We ran r²SCAN on HSE06 geometries on an O interstitial (O_i) in alpha-quartz silicon(IV) oxide (charge +1, spin 1/2, about C1 symmetry, nucleus: O with 1 O at 1.31 Å and 1 Si at 1.77 Å, part of the defect, 1.31 Å from the atom with the most spin) and found that its ¹⁷O CQ is -13.6 MHz and its local spin population from Voronoi analysis is 0.452 electrons.